Computed values

formula	symmetry	system	functional	calculated band gap [eV]
ZrTaCSn	P3m1	ordered P3m1 structure with 33% unlike-atom pairs	vdW-DF3-opt1	0.00
C6F4I2	P21/c	-	DD-r2SCANH	5.61
Co₅Ir₂Ni₃	P3m1	-	DFT (r2SCAN)	0.00
C₂₀H₁₈	C2	under 4.5 GPa	r2SCAN+D3(BJ)	2.85